Computed values

At the r²SCAN level, ScAl$_3$ in Pm-3m (L12 structure, in shear on (111) along [11-2], other stresses relaxed) shows an interatomic distance of the most elongated Al-Sc neighbor pair at 0% applied shear strain of 2.887 Å, an interatomic distance of the most elongated Al-Sc neighbor pair at 1.4% applied shear strain of 2.906 Å, an interatomic distance of the most elongated Al-Sc neighbor pair at 3.5% applied shear strain of 2.937 Å, an interatomic distance of the most elongated Al-Sc neighbor pair at 7% applied shear strain of 2.992 Å, an interatomic distance of the most elongated Al-Sc neighbor pair at 10.5% applied shear strain of 3.054 Å and an interatomic distance of the most elongated Al-Sc neighbor pair at 14% applied shear strain of 3.125 Å.